First-principles data

[LAK on r2SCAN geometries] amorphous InGaZnO4 of low density (4.75 g/cm³), O atom (bonded to 1 In, 1 Ga and 1 Zn; to 2 In, 1 Ga and 1 Zn without the defect; 3.16 Å from the defect) at interstitial H (charge -1; as a hydroxyl; nearest metals Ga at 2.5 Å, Zn at 2.7 Å, In at 2.8 Å, In at 3.1 Å and In at 3.1 Å) (remark: such values missed their lab check; a learned potential made the glass; metals trap two of the electrons, and in HSE06 such forms are almost never as stable as charge +1; includes a lasting rearrangement of the glass; the sign means little, as η is near 1): quadrupole coupling C_Q of ¹⁷O = -2.98 MHz